Computed values

Co5PdNi6 in Cmmm, (010) surface, 15.7 Å film
functional: HSE
calculated energy gap: 0.00 eV

Hf-Pd-Ni compound HfPdNi in I4mm, #107, (110) facet, slab thickness = 6.9 Å
functional: mBEEF
density of states N(E) averaged over approximately E_F ± 0.2 eV: 0.635 states/eV per atom

Ga2Al6As5Sb3 in Cm, neutral As interstitial, 48-atom cell, from the pure elements
functional: GGA-PBEsol
remark: doubtful: it relaxed to a cell whose proportions differ from the given one's by over 8%
formation energy E_f: 2.32 eV

Hf-Pd-Cu compound HfPd₂Cu, film, in (100) orientation,, film thickness ca. 8 Å, Miller indices {110} in the underlying tetragonal lattice, Li substitution at the outermost Cu positions
functional: GGA-PBEsol
mean nearest-neighbor separation: 2.731 Å
out-of-plane distance between the outermost atoms: 7.243 Å
first-neighbor distance from a substitutional site to the film's host atoms: 2.921 Å

AgCu2SnSe4 in I-42m, neutral Se vacancy, 32-atom cell
functional: r²SCAN
density of states N(E) averaged over approximately E_F ± 0.4 eV: 0.513 states/eV per atom

Hf-Al compound Hf₅Al₁₁ in P4mm, #99
functional: r²SCAN
unit-cell parameter a: 4.044 Å
length of lattice vector c: 16.93 Å

Cr₂Ag₂SbS₆ in C2/m, #12
functional: r²SCAN
transverse wave speed c_T in a polycrystalline solid: 1.830 km s⁻¹
Debye temperature from elastic wave velocities: 217.1 K

NaBa4Ta3O12 in Im-3m
functional: r²SCAN+rVV10
formation energy: -3.24 eV atom⁻¹